compound & space group & system & functional & result & experimental value \\
\hline
orthorhombic Ag2S3 & No. 43 & - & r2SCAN meta-GGA & density 4.39 g/cm³; energy above competing phases 85 meV/atom; cohesive energy 2.92 eV/atom & - \\
cubic Hg2Ir2O7 & No. 227 & - & r2SCAN meta-GGA & density 11.20 g/cm³; energy above competing phases -40 meV/atom; cohesive energy 3.89 eV/atom; states at Fermi level 0.45 per eV per atom & - \\
tetragonal LiFeP & No. 129 & - & r2SCAN meta-GGA & density 3.71 g/cm³; energy above competing phases -38 meV/atom; cohesive energy 3.81 eV/atom; states at Fermi level 0.11 per eV per atom & - \\
monoclinic GdAuTe2 & No. 12 & - & r2SCAN meta-GGA & density 7.97 g/cm³; energy above competing phases 97 meV/atom; cohesive energy 3.96 eV/atom & - \\
tetragonal CaAg2Ge2 & No. 139 & - & GGA-PBEsol & density 6.71 g/cm³; energy above competing phases -31 meV/atom; states at Fermi level 0.27 per eV per atom & - \\
hexagonal Nb2AuAl3 & No. 194 & - & rev-vdW-DF2 & density 8.01 g/cm³; energy above competing phases -48 meV/atom; states at Fermi level 0.38 per eV per atom & - \\
cubic Zr3Ni6Al2 & No. 229 & - & r2SCAN meta-GGA & density 7.25 g/cm³; energy above competing phases 14 meV/atom; cohesive energy 5.32 eV/atom; states at Fermi level 0.76 per eV per atom & - \\
LaCdAsO & P4/nmm & - & r2SCAN meta-GGA & density 6.84 g/cm³; energy above competing phases -83 meV/atom; cohesive energy 4.69 eV/atom & - \\
monoclinic SrHfGeO5 & No. 15 & - & r2SCAN meta-GGA & density 6.21 g/cm³; energy above competing phases -15 meV/atom; cohesive energy 6.29 eV/atom & - \\
monoclinic CaFe2Cl8 & No. 15 & - & r²SCAN+U+rVV10 & density 2.40 g/cm³; energy above competing phases 54 meV/atom & - \\
triclinic SrBi6V4O20 & No. 2 & - & r2SCAN meta-GGA & density 6.70 g/cm³; energy above competing phases -16 meV/atom; cohesive energy 5.04 eV/atom & - \\
Mg2HgZnSe4 & I-42m & - & r2SCAN meta-GGA & density 5.02 g/cm³; energy above competing phases 14 meV/atom; cohesive energy 2.93 eV/atom & - \\
orthorhombic Ti4AgIn & No. 65 & - & r2SCAN meta-GGA & density 6.44 g/cm³; energy above competing phases 8 meV/atom; cohesive energy 4.13 eV/atom; states at Fermi level 0.57 per eV per atom & - \\
orthorhombic molybdenum diphosphide (MoP2) & No. 36 & - & r²SCAN+rVV10 & density 5.96 g/cm³; energy above competing phases -30 meV/atom; cohesive energy 4.94 eV/atom; states at Fermi level 0.17 per eV per atom & - \\
Sr2Rh2Cu15 & R-3m & - & r2SCAN meta-GGA & density 8.21 g/cm³; energy above competing phases 54 meV/atom; cohesive energy 3.87 eV/atom; states at Fermi level 0.48 per eV per atom & - \\
Mg2CdZn2S5 & Cmc21 & - & r2SCAN meta-GGA & density 3.43 g/cm³; energy above competing phases 17 meV/atom; cohesive energy 3.43 eV/atom & - \\
Mn2SiO4 & Pnma & - & r²SCAN+U & density 4.12 g/cm³; energy above competing phases -30 meV/atom & density 4.1 g/cm³ (293 K) \\
marcasite-type ruthenium diphosphide & - & - & r2SCAN meta-GGA & density 6.19 g/cm³; energy above competing phases -76 meV/atom; cohesive energy 5.05 eV/atom & density 6.261 g/cm³ (x-ray) \\
Rb2InGe4As7 & Cm & no spin & r²SCAN+rVV10 & density 4.74 g/cm³; cohesive energy 3.29 eV/atom & - \\
cubic Sn4As3 & No. 220 & - & r²SCAN+rVV10 & density 6.83 g/cm³; energy above competing phases 169 meV/atom; cohesive energy 3.21 eV/atom; states at Fermi level 0.58 per eV per atom & - \\
orthorhombic Nb4SiC2 & No. 63 & - & r2SCAN meta-GGA & density 7.37 g/cm³; energy above competing phases 51 meV/atom; cohesive energy 7.17 eV/atom; states at Fermi level 0.36 per eV per atom & - \\
AlB2-type zirconium boride & No. 191 & - & r2SCAN meta-GGA & density 6.07 g/cm³; energy above competing phases -279 meV/atom; cohesive energy 7.09 eV/atom; states at Fermi level 0.09 per eV per atom & density 6.1 g/cm³ (pore-free), cohesive energy 484.15 kcal/mol (derived from formation enthalpy at 298 K) \\
orthorhombic MgBeSe2 & No. 33 & - & r2SCAN meta-GGA & density 3.72 g/cm³; energy above competing phases 38 meV/atom; cohesive energy 3.81 eV/atom & - \\
tetragonal CaCu2O2 & No. 141 & - & r2SCAN meta-GGA & density 5.07 g/cm³; energy above competing phases 71 meV/atom; cohesive energy 4.65 eV/atom & - \\